HISS predicts that a Se(O) center in monoclinic hafnium dioxide (space group No. 14) (on O bonded to 4 Hf at 2.20 Å on average, magnetization 0 μB per cell at charge +6 and 1 μB per cell at charge +5, not the lowest-energy form at charge +6) (remark: it has rearranged away from the named sites; one charge is never the lowest (negative U); an unsure charge correction; the carrier changes its orbital on the way; one vibration describes it poorly; the host also self-traps holes; such barriers missed their lab check, and real ones can be far lower) has a ΔE_b for hole capture, q = +5 (classical, from potential energy curves along the configuration coordinate) of 0.37 eV and a Marcus barrier height for hole trapping at the defect with charge +5 of 0.27 eV.